According to r²SCAN ΔSCF on r²SCAN+rVV10 geometries, a Si atom (in SiH3; bonded to 3 H, and to O of the surface; one of 2 alike) of reacted Si2H6 (split into H3OSi (with O from the slab, with no bond to the surface) and SiH3 (on O)) on clean amorphous InGaZnO4 surface (surface coverage 0.86 nm⁻²) (remark: its lab check passed, but had no case like this; one small patch, and a learned potential made the glass; other products may be lower) has a core-level Si 2p3/2 binding energy (from the vacuum level of the adsorbate-free surface, calibrated to one measured line) of 107.04 eV. At the LC-ωPBE-D3(BJ)/SMD//B3LYP-D4 level, Ge–O bond scission by HF in water for GeH2(GeH3)–OH (a cluster model of Ge) (3 extra explicit H2O, [etchant] = 1 M, associative pathway) (remark: this method missed its lab check; no saddle was found, so a constrained structure stands in for it) shows a Gibbs energy of the second transition state relative to the separated reactants (Ge-O breaks, 25 °C) of 16.1 kJ/mol. At the HSE06 ΔSCF on r²SCAN geometries level, As_{B} in cubic BAs in F-43m, #216 (charge 0, atom: B with 4 As at 2.05 to 2.07 Å, 3.5 Å from the defect) (remark: such values missed their lab check, which had only other elements) shows a core-level B 1s binding-energy shift (relative to the perfect crystal) of 0.17 eV. At the DFT-r2SCAN level, an O atom (bonded to 1 In and 3 Zn; 2.39 Å from the defect) at an O vacancy (charge +2; the missing O was bonded to 4 Zn; nearest metals Zn at 1.9 Å, Zn at 2.3 Å, Zn at 2.3 Å, Zn at 2.6 Å and Zn at 3.1 Å) in amorphous In-Zn mixed oxide with a molar In-to-Zn ratio of 1:5 (remark: such values missed their lab check; a learned potential made the glass) shows a quadrupole coupling C_Q of ¹⁷O of 1.42 MHz and a field-gradient asymmetry η of 0.52. According to HISS, Os_{Hf} in baddeleyite-type HfO2 (N↑ − N↓ equivalent to 2 μB at q = 0 and 1 μB at q = -1) (remark: the host also self-traps holes; such values missed their lab check) has a vertical emission energy if radiative (hole capture at charge -1) of 3.15 eV and a vertical photoionization energy (hole release from charge 0) of 5.01 eV. According to RPBE//rev-vdW-DF2, the reaction Ni(CH3CH(CH3)NC(CH3)NC(CH3)CH3)* → Ni* + CH3CH(CH3)NC(CH3)NC(CH3)CH3* on Ni-terminated δ-Ni2Si(100) (axes b < a < c) (remark: this method puts whole depositions too far uphill) has a reaction energy (each species adsorbed separately) of 0.13 eV. According to DFT-r2SCAN, Te_{O} in wurtzite ZnO (charge 0, atom: O with 5 Zn at 2.00 to 2.59 Å, 5.1 Å from the defect) has a Bader charge of O (ground state) of -1.29 e and a change in the Bader charge of O (from the perfect crystal) of -0.02 e. According to PBEsol on r²SCAN+rVV10 geometries, a ferroelectric Pca2_1 Hf0.5Zr0.5O2(001) film sandwiched between Ti-terminated TiC(111) electrodes under short-circuit conditions (tFE = 8 cation layers, ordered cations, B1-TiC strained to the FE lattice, abrupt monodomain model, P vs. cubic fluorite) (remark: not checked against measurements; the film became distorted at an interface) has an out-of-plane electric field in the film (negative if it opposes the polarization) of -1.2 MV/cm. At the r²SCAN molecular dynamics level, one impact of a neutral 25 eV H atom on dimerized Si(100) (2×1) with a single Br chemisorbed on every dimer atom (incident along the normal, on a line that passes 0.93 Å from Br 2.1 Å above the top and 0.70 Å from Si at the top, slab at 0 K, at the moment of the greatest force on the projectile) (remark: one trajectory, not a mean) shows a force on the projectile of 28.4 eV/Å, a distance from the projectile to the nearest Br atom of 1.03 Å and a kinetic energy of the projectile of 20.61 eV. According to DFT-r2SCAN, a free-standing (0001) nanofilm (thickness 0.8 nm) of Mo1 P1 in P-6m2, #187 (5 atomic layers thick, Mo-terminated top and bottom, top side covered with 5.5 ordered Cl adatoms per nm²) has a density of states at the Fermi level (per atom of the conductor) of 1.09 states/(eV atom). At the rev-vdW-DF2 level, the reaction SiH2F* → SiH2* + F* on Mo(321) (remark: not checked against measurements) shows a reaction energy (each species adsorbed separately) of -0.35 eV. At the ωB97M-V//ωB97X-D3(BJ) level, Al(NCO)2 → Al(NCO) + NCO (gas phase) (remark: not checked against measurements) shows a bond dissociation energy at 0 K of 3.02 eV.